formula & space group & system & theory & remark & electronic density of states near the Fermi level (within about 0.4 eV) [states/eV per atom] \\
\hline
tetragonal Ba2Al intermetallic & #139 & Hg_{Al} center, 1/9 substitution & optB88-vdW & - & 0.871 \\
monoclinic Sn4S7Te & #6 & - & r²SCAN+D3(BJ) & - & 0.085 \\
trigonal Ti9VSi6 (titanium vanadium silicide) & #149 & neutral vanadium self-interstitial, 32-atom simulation cell & BLYP & - & 0.740 \\
monoclinic La4GaSb (lanthanum gallium antimonide) & #15 & - & r²SCAN+SOC & - & 1.001 \\
triclinic Y6As2PTe3 & #2 & Se_{Te} center (site 2 of 2), 1/9 substitution & r2SCAN meta-GGA & - & 0.337 \\
tetragonal CuO (cupric oxide) & #131 & biaxially strained by +1.5% in the (001) plane & revTPSS & - & 0.554 \\
orthorhombic Co4AsSb3 & #25 & As_{i}^{×} center, 32-atom simulation cell & HSE06 hybrid DFT & doubtful: a label or description may not fit the structure that was computed & 0.427 \\
rhombohedral Sc4Pt2NiZn intermetallic & #166 & Ta_{Sc} center (14-fold site), 1/16 substitution & DFT (PBEsol) & - & 0.718 \\